DFT results

* O vacancy near the interface between monoclinic HfO2(001) and amorphous SiO2, HfO2 on top, 6.2 Å into the a-SiO2 from interface 1: r2SCAN (remark: one site in one model; a metastable level in HSE06; the same calculation in HSE06 missed its lab check) (+1/0) charge transition level above the VBM of monoclinic HfO2 0.51 eV